Computed values

Formula & Symmetry & Case & Method & Remark & top zone-centre optical mode [1/cm] \\
\hline
HgZn$_4$SSe$_4$ & No. 160 & +1% biaxial strain in the (10-10) plane, other dimensions held & r2SCAN & without LO-TO splitting & 309 \\
Hf4SnC2As & P-6m2 & - & MACE-MPA-0 (machine-learned potential) & without LO-TO splitting & 424 \\
NbMn$_4$In & No. 216 & - & HSE06 & without LO-TO splitting & 385 \\
SrLa$_2$SnO$_6$ & No. 146 & on the lattice of CaLa2SnO6 & r2SCAN & without LO-TO splitting & 672 \\
δ-AuSn & - & -0.5% uniaxial strain along [0001] & PBEsol & without LO-TO splitting & 168 \\
Hg5Cu & P4/mmm & - & PET-OMAD-S (machine-learned potential) & without LO-TO splitting & 146 \\
SnNb2O6 & C2/c & -3.6% uniaxial strain along [100], other dimensions held & r2SCAN & without LO-TO splitting & 906 \\
N2S3O & Cc & at 8 GPa & PBEsol+D3 & without LO-TO splitting & 1025 \\
InSc$_2$N$_3$ & No. 119 & on the lattice of InGa2N3 & PET-OMat-S (machine-learned potential) & without LO-TO splitting & 727 \\
La2TiNbGe2 & P-4m2 & +2% biaxial strain in the (001) plane & MACE-MPA-0 (machine-learned potential) & without LO-TO splitting & 189 \\
ordered In$_{0.5}$Ga$_{0.5}$S & No. 156 & - & r²SCAN+D3(BJ) & without LO-TO splitting & 331 \\
BeMn3O6 & R3 & - & PET-OMat-S (machine-learned potential) & without LO-TO splitting & 813 \\
LaAuF$_6$ & No. 225 & - & HSE06 & without LO-TO splitting & 558 \\
cubic Rb$_2$SnBr$_6$ & - & - & PBEsol & without LO-TO splitting & 211 \\
BaGe$_2$ & No. 164 & - & rev-vdW-DF2 & without LO-TO splitting & 202 \\
ScNbSn & No. 129 & - & MACE-MPA-0 (machine-learned potential) & without LO-TO splitting & 209 \\
Cs$_2$SnClBr$_5$ & No. 107 & - & PET-OMAD-S+D3(BJ) (machine-learned potential) & without LO-TO splitting & 273 \\
HfSeTe & No. 164 & - & rVV10 & without LO-TO splitting & 202 \\
AgSnSb & F-43m & +1.5% uniaxial strain along [001] & PBEsol & without LO-TO splitting & 113 \\
BaSnSSe & No. 25 & - & PET-MAD-S 1.6 (machine-learned potential) & without LO-TO splitting & 214 \\
RhMn & No. 166 & - & PET-OMat-S (machine-learned potential) & not the ground state; without LO-TO splitting & 202 \\
V3Cu2 & I4/mmm & - & SevenNet-l3i5 (machine-learned potential) & doubtful: it relaxed to a cell whose proportions differ from the given one's by over 8%; without LO-TO splitting & 280 \\
Ag$_2$ZnSiS$_2$Se$_2$ & No. 42 & - & PBEsol & without LO-TO splitting & 459 \\
Hf$_4$GaPb & No. 97 & on the lattice of Hf4AlPb & PBEsol & without LO-TO splitting & 242 \\